First-principles data

Calculations on a surface Y atom (bonded to 5 O, and to Cl of the adsorbate; 1.2 Å below the adsorbate-free surface's top heavy atom) beside reacted MoO2Cl2 (split into ClMoO2 (on O and Y) and Cl (on Y)) on hydroxylated cubic bixbyite Y2O3(111) (3.1 bridging OH/nm²) (θ = 0.52 nm⁻²) with HSE06 ΔSCF on r2SCAN+rVV10 geometries (remark: its lab check passed, but had no case like this; its calibration, in a metal, may not carry over; other products may be lower; less sure for a transition metal in a compound) yield an EB(Y 3d5/2) (adsorbate-free surface E_vac = 0, calibrated to one experimental line) of 160.18 eV.